| Compound | System | Theory | Remark | Minimum Si–Si distance across the vacancy (q = -2) [Å] |
|---|---|---|---|---|
| V_Si near the fully strained Si₀.₅Ge₀.₅/Si(001) heterointerface | 2.0 Å into the Si from interface 1, at a site bonded to 4 Si | DFT-HSE06 | one site in one model | 2.57 |